Calculated properties

- carbon ingress at the Al/Rh-terminated (110) face of RhAl, carbon at 1.3 atoms per nm², moving from its lowest energy minimum at depths up to 2.15 Å to its lowest at depths of 2.15 to 4.3 Å: RPBE on rescaled rev-vdW-DF2 geometries (remark: not checked against measurements; not the effective barrier, as the route passes a lower minimum that would trap the atom) energy of the saddle point relative to the starting site, without zero-point energy 1.60 eV
- Cl out-diffusion at Si-terminated TaSi₂(101̄2), 1.0 Cl/nm², subsurface (≤ 2.15 Å deep) → surface, most stable site of each: rev-vdW-DF2 (remark: not checked against measurements; a host atom moved far off its site; metastable, as a structure with a displaced host atom lies over 1 eV lower; the saddle leads to a state with a displaced host atom; not the effective barrier, as the route passes a lower minimum that would trap the atom) energy of the saddle point relative to the starting site, without zero-point energy 0.14 eV
- out-diffusion of sulfur at the (111) face of iridium, sulfur at 1.7 atoms per nm², moving from its lowest energy minimum at depths of 2.15 to 4.3 Å to its lowest at depths up to 2.15 Å: r²SCAN+rVV10 on rescaled rev-vdW-DF2 geometries (remark: not checked against measurements; a host atom moved far off its site; the saddle leads to a state with a displaced host atom; not the effective barrier, as the route passes a lower minimum that would trap the atom) energy of the saddle point relative to the starting site, without zero-point energy 0.08 eV
- outward diffusion of P at the Si-terminated tetragonal WSi2(112) surface, 1.2 P atoms/nm², from its most stable site 2.15 to 4.3 Å deep to that up to 2.15 Å deep: BEEF-vdW on rescaled rev-vdW-DF2 geometries (remark: not checked against measurements; metastable, as a structure with a displaced host atom lies over 1 eV lower; the saddle leads to a state with a displaced host atom; not the effective barrier, as the route passes a lower minimum that would trap the atom) energy of the saddle point relative to the starting site, without zero-point energy -0.01 eV
- near-surface P diffusion into the Si-terminated NbSi₂(101̄2) slab, phosphorus at 1.0 atoms per nm², moving from its lowest energy minimum at depths up to 2.15 Å to its lowest at depths of 2.15 to 4.3 Å: r²SCAN+rVV10 on rescaled rev-vdW-DF2 geometries (remark: not checked against measurements; a host atom moved far off its site; metastable, as a structure with a displaced host atom lies over 1 eV lower; the saddle leads to a state with a displaced host atom; not the effective barrier, as the route passes a lower minimum that would trap the atom) energy of the saddle point relative to the starting site, without zero-point energy 0.17 eV
- near-surface N diffusion into the Al-terminated Al₃Ti(110) slab, N coverage 10.0 nm⁻² (7 per cell), least strongly bound atom, lowest-energy adsorption site → lowest-energy subsurface site (depth ≤ 2.15 Å), others stay on the surface: RPBE on rescaled rev-vdW-DF2 geometries (remark: not checked against measurements; the layer reconstructs the surface, and other reconstructions may be lower; metastable, as a structure with a displaced host atom lies over 1 eV lower; the highest saddle may be that of a move along the surface; the saddle leads to a state with a displaced host atom; not the effective barrier, as the route passes a lower minimum that would trap the atom) energy of the saddle point relative to the starting site, without zero-point energy 0.20 eV